DFT results

When Nb3Pb on diamond(001) is calculated with r²SCAN, the interfacial energy is 3.63 J m-2.
We ran r2SCAN+rVV10 on cubic AcH$_2$(111) on orthorhombic Cu$_2$MgSiS$_4$(010) (remark: this method failed a lab check: work of separation) and found that its ideal work of separation is 0.97 J m-2.
When cubic AlSb(110)/rhombohedral Ag$_3$AsS$_3$(11$\bar{2}$0) is calculated with r2SCAN+rVV10 with HSE06 band edges, the valence band lineup (AlSb measured from Ag$_3$AsS$_3$) is 0.73 eV and the conduction band lineup (AlSb measured from Ag$_3$AsS$_3$) is 0.51 eV.
We ran r2SCAN+rVV10 on cubic ZrN(100) on orthorhombic BaPd(010) and found that its ideal work of separation is 0.68 J m-2, its minimum interfacial distance is 3.01 Å and its Φ(ZrN) − Φ(BaPd) is -0.13 eV.